Computed values

Calculations on Al on Si's site in orthorhombic SiS2 (Ibam) (in the growth that favours it most) with r2SCAN+rVV10 with HSE06 band edges yield a formation energy with Fermi level in mid gap of 0.26 eV.
Calculations on Si_Ga in MgGa2SiN4 (I-42m) (under the most favorable growth conditions for the defect) with r2SCAN with HSE06 band edges yield a formation energy with Fermi level in mid gap of -0.27 eV.